Simulation summary

According to DFT (r2SCAN), CaF8LaNa2 [Pmmm] has a magnetization M of 0.08 μB/atom.
At the DFT (r2SCAN) level, Ga6HfMn6 [Imm2] shows a magnetization M of 0.00 μB/atom.
According to DFT (r2SCAN), Al2FeHf [P2_1/m] has a magnetization M of 0.00 μB/atom.
At the r²SCAN+U+rVV10 level, BaIMnO2 [Cmcm] shows a magnetization M of 0.00 μB/atom.
According to r²SCAN+U+rVV10, Br12MgMn5 [C2/m] has a magnetization M of 0.28 μB/atom.
According to r²SCAN+rVV10, Cs3Sc2ZrTe6 [C2/m] has a magnetization M of 0.03 μB/atom.
At the r²SCAN+rVV10 level, Br6CsTcTl [C2] shows a magnetization M of 0.00 μB/atom.
At the DFT (r2SCAN) level, Ni8Pt2Zn [C2/m] shows a magnetization M of 0.53 μB/atom.